DFT results

initially clean Ge(100)-p(2×2) with buckled dimers after adsorption of 12.5 H atoms per nm², lateral cell area of 1.28 nm² by r2SCAN+rVV10 (remark: a rebuilt layer, which a real surface needn't reach; from a provisional projection) → mean ICOHP of the intact back bonds to Ge before the modification (surface Ge bonded to 1 H of the added atoms) -4.96 eV, mean ICOHP of the intact back bonds to Ge after the modification (surface Ge bonded to 1 H of the added atoms) -5.23 eV